Calculations on a single H atom inserted into amorphous Ru$_{70}$Ta$_{30}$ (in one cell, at the most stable site, with nearby atoms Ru 1.79, Ru 1.88, Ta 2.11, Ta 2.24 Å away) with DFT-r2SCAN (remark: a learned potential made the glass) yield a H vib. freq. (lowest of 3, fixed host) of 814 cm⁻¹, a vibrational wavenumber of H in the frozen host (intermediate of three modes) of 968 cm⁻¹ and a highest of the three H vibrational frequencies with host atoms fixed of 1128 cm⁻¹.